Within DFT-r2SCAN, the point defect Re_Si in zircon-type ZrSiO₄ (remark: the spin is unsure) is found to have a m_loc(Re), q = +2, PAW-sphere projection of 0.68 μ_B, a m_loc(Re), q = +1, PAW-sphere projection of 1.43 μ_B, a m_loc(Re), q = 0, PAW-sphere projection of 2.25 μ_B and a m_loc(Re), q = -3, PAW-sphere projection of 1.51 μ_B.